- LuAlO3 (space group R32): DFT (LDA) density 7.749 g/cm³, mean distance to the nearest neighbour 1.978 Å, lattice constant a 5.215 Å, lattice constant c 13.64 Å, mean distance from the Lu site to its 6 nearest neighbours 2.196 Å; vs observed: LuAlO3 (perovskite, Pnma): density = 8.3 g/cm³ (single crystal, Ce-activated)
- Zr2BaSrO6 (space group Pmm2): DFT-PBE density 5.612 g/cm³, mean distance to the nearest neighbour 2.242 Å, lattice constant a 4.204 Å, lattice constant b 8.405 Å, lattice constant c 4.215 Å, mean distance from the Ba site to its 4 nearest neighbours 2.954 Å
- TaVS5 (space group P21/m): DFT-PBEsol density 3.615 g/cm³, mean distance to the nearest neighbour 2.181 Å, lattice constant a 5.793 Å, lattice constant b 4.393 Å, lattice constant c 14.16 Å, β of the conventional cell 90.26 °
- HfZn2SiO6 (space group R3): DFT-PBE density 6.976 g/cm³, mean distance to the nearest neighbour 1.884 Å, lattice constant a 5.113 Å, lattice constant c 13.67 Å, mean distance from the Si site to its 6 nearest neighbours 1.828 Å
- ZrSeTe (space group P-6m2): rev-vdW-DF2 density 5.925 g/cm³, mean distance to the nearest neighbour 2.821 Å, lattice constant a 3.785 Å, lattice constant c 13.46 Å, mean distance from the Zr site to its 6 nearest neighbours 2.821 Å
- alpha-tin: DFT-PBEsol density 5.634 g/cm³, mean distance to the nearest neighbour 2.833 Å, lattice constant a 6.541 Å, mean distance from the Sn site to its 4 nearest neighbours 2.833 Å; vs observed: density = 5.77 g/cm³ (α (gray), 293 K), a = 6.489 Å (alpha)
- wurtzite silver bromide: DFT-PBEsol density 5.399 g/cm³, mean distance to the nearest neighbour 2.654 Å, lattice constant a 4.356 Å, lattice constant c 7.029 Å, mean distance from the Br site to its 4 nearest neighbours 2.657 Å; vs observed: AgBr (Fm-3m): density = 6.47 g/cm³ (single crystal, 293 K)
- YbGeP2 (space group P3m1): DFT-PBEsol (remark: doubtful: the cell's symmetry or starting geometry may have kept it from a lower structure) density 5.382 g/cm³, mean distance to the nearest neighbour 2.484 Å, lattice constant a 4.405 Å, lattice constant c 5.647 Å, mean distance from the Yb site to its 4 nearest neighbours 2.637 Å